Calculated properties

HSE06 ΔSCF on r2SCAN geometries run on amorphous gallium-zinc oxide (1:1 Ga:Zn), Zn atom (with a share of the trapped electrons; neighbours O at 1.97, 2.03 and 2.09 Å; nearest metal Ga at 2.43 Å; 1.87 Å from the defect) at an O vacancy with one H 2.8 Å away (charge -1; as H on metal; the missing O was bonded to 2 Ga and 1 Zn; the metals nearest to the vacant site are Ga at 1.5 Å, Zn at 1.9 Å, Ga at 2.1 Å, Zn at 3.3 Å and Ga at 3.4 Å) (remark: not checked against measurements; a learned potential made the glass; metals trap two of the electrons; without the cell's charged background, about 0.2 eV higher per unit of positive charge) finished: XPS chemical shift ΔE_b of the Zn 2p level relative to its mean in the defect-free film = -0.15 eV
ωB97M-V//ωB97X-D3(BJ) run on the gas-phase protolysis Rh(CH2CHCH2)(CO)2 + HBr → RhBr(CO)2 + CH3CHCH2 (remark: this method missed its lab check on transition metals' reaction enthalpies) finished: ΔH of reaction at 298 K = 10.9 kJ mol⁻¹, Gibbs free energy change for the reaction at 100 °C and 1 bar = -5.6 kJ mol⁻¹, Gibbs free energy change for the reaction at 200 °C and 1 bar = -9.8 kJ mol⁻¹, Gibbs free energy change for the reaction at 300 °C and 1 bar = -13.8 kJ mol⁻¹, Gibbs free energy change for the reaction at 400 °C and 1 bar = -17.7 kJ mol⁻¹
HSE06 (relaxed in HSE06) run on Cl_O in amorphous In-Ga-Zn-O (In:Ga:Zn = 2:1:1), mean of the values at the individual sites (remark: a learned potential made the glass; not checked against measurements; the sites that gave a value needn't be typical) finished: Fermi level, counted upwards from the conduction band minimum, at which the ion takes two electrons and parts into a neutral O vacancy and a distant ion (charge +1) = 0.33 eV
PBEsol on HSE06 geometries run on alpha-Al2O3, complex formed by a substitutional C impurity at the O site and a substitutional C impurity at the O site, charge 0, spin 1, about C1 symmetry, nucleus: Al with 5 O at 1.86 to 2.02 Å and 1 C at 2.05 Å, 2.95 Å from the atom with the most spin finished: ²⁷Al C_Q = -4.88 MHz, spin density integrated over the atom's Voronoi cell = 0.080 electrons
CCSD(T)//ωB97X-D3(BJ) run on the gas-phase insertion SiH2I2 + SiF2 → SiH2ISiF2I finished: ΔH of reaction at 298 K = -129.9 kJ mol⁻¹
r2SCAN+rVV10//rev-vdW-DF2 run on the reaction Me-amd* → CH3NC(CH3)NCH2* + H* on Al/Ru-terminated RuAl(110), Me-amd: N,N'-dimethylacetamidinate (remark: not checked against measurements; the slab's lower magnetic state isn't used) finished: ΔE_r (each adsorbed species calculated separately) = -0.71 eV
rev-vdW-DF2 run on SiHCl3* on NiSi(010) (Ni/Si termination, cell with b < a < c) (remark: some starts fell apart, so it may be short-lived) finished: shortest adsorbate-to-substrate Cl–Ni bond distance = 2.29 Å, shortest silicon-silicon bond from adsorbate to surface = 2.37 Å, shortest adsorbate-to-substrate H–Si bond distance = 1.64 Å, longest Cl-Si bond length in the adsorbate = 2.29 Å, length of the Si–H bond in the adsorbed state = 1.74 Å
LDA run on cadmium-doped wurtzite ZnO (8.33% of cation sites), (0001)-oriented film at -1% biaxial strain, single Zn44Cd4O48 special quasirandom structure, monodomain (remark: the same calculation in r2SCAN+rVV10 missed its lab check) finished: substrate-clamped piezoelectric constant d33,f in the out-of-plane direction = 5.03 pm/V
r2SCAN run on hydrogen-terminated silicon (111) surface (one H per topmost atom) after uptake of 3.5 HCl per square nanometer, recoil ejection of H from the surface, PKA: H with 1 H–Si bond to the surface, depth from topmost atom: 0.20 Å, direction: outward normal, cell: 1.15 nm², temperature: 0 K (remark: Bader's method divides the host's own bonds unreliably) finished: mean Bader charge ⟨q_Si⟩ of its bonding partners before the recoil = 1.97 e
optB88-vdW//rev-vdW-DF2 run on cleavage of RuCl4* into RuCl3* and Cl* on CsCl-structured RuSi(110) with Ru/Si termination and 6.2 preadsorbed Cl per nm², periodic surface cell of 0.97 square nanometres (remark: the same calculation in rev-vdW-DF2 missed its lab check on clean surfaces' barriers; the surface itself rearranges; the layer rearranges into a higher form than its reference, and a lower one may exist; an adsorbed state may be short-lived; the saddle has no imaginary mode on a rigid slab; the search may have missed a lower arrangement of the layer) finished: intrinsic activation energy of the surface step, from the adsorbed reactant = 0.09 eV
rev-vdW-DF2 run on bare WC(0001), ending in W, ordered monolayer of the amine C10H6F17N (R-NH2 → RNH2*, R = 1H,1H,2H,2H-perfluorodecyl) (remark: not checked against measurements; a small difference, which magnifies errors) finished: differential reaction energy per molecule from 2.28 to 2.73 molecules/nm² (negative = favorable) = -1.5 eV, differential reaction energy per molecule from 2.73 to 3.42 molecules/nm² (negative = favorable) = -2.3 eV
r2SCAN run on ZrB2 in P6/mmm, Ag migration by the interstitial mechanism (remark: not checked against measurements; a lower path may be missing) finished: migration energy in the (001) plane = 3.94 eV, upper bound on the migration barrier for three-dimensional diffusion = 4.15 eV, activation energy for migration as a true interstitial, with no stop on a host atom's site = 0.17 eV